Calculated properties

Q: What does r²SCAN give for the (110) surface of vacancy-ordered double perovskite Cs2SnCl6 in Fm-3m, #225 (3.7 Å thick film)?
A: The ionization energy is 7.29 eV.

Q: What does GGA-PBEsol give for the (010) surface of Y2Sc3N5 in Immm, #71 (9.4 Å thick film)?
A: The ionization energy is 3.16 eV.

Q: What does DFT-LDA give for the (001) surface of NaBH4 in P4_2/nmc, #137 (11.6 Å thick film)?
A: The ionization energy is 6.85 eV.

Task: estimate the PBE+D3(BJ) result for the (001) surface of CsGaS2-mC16 (11.1 Å thick film).
Answer: ionization energy 5.20 eV

Q: What does vdW-DF-cx give for the (11-20) surface of Ga3Al2As4Sb in R3m, #160 (4.1 Å thick film)?
A: The ionization energy is 5.20 eV.

Q: What does GGA-PBE give for the (101) surface of defect stannite ZnIn2Se4 (10.5 Å thick film)?
A: The ionization energy is 5.74 eV.

Task: estimate the DFT-LDA result for a free-standing 2D crystal of GeBi2Te4 in R3m, #160 (1-layer-thick film) (remark: doubtful).
Answer: ionization energy 4.83 eV

Task: estimate the GGA-PBE result for the (0001) surface of K2O in P-3, #147 (18.1 Å thick film).
Answer: ionization energy 1.81 eV

Q: What does DFT-LDA give for the (010) surface of TaNbO5 in P2_1/m, #11 (9.6 Å thick film)?
A: The ionization energy is 6.31 eV.

Q: What does PBE0@PBE give for a thin (001)-oriented layer of AgCl (approximately 11 Å thick, with Li on the outermost Ag sites)?
A: The ionization energy is 6.83 eV.

Task: estimate the r²SCAN result for the (0001) surface of GaInO3 in R-3, #148 (9.4 Å thick film).
Answer: ionization energy 6.44 eV

Q: What does PBE0@PBE give for the (111) surface of fluorite CdF2 in Fm-3m, #225 (19.0 Å thick film)?
A: The ionization energy is 10.38 eV.
As measured, CdF2 (Fm-3m) has an ionisation energy of 11.7 eV (photoemission threshold, UPS).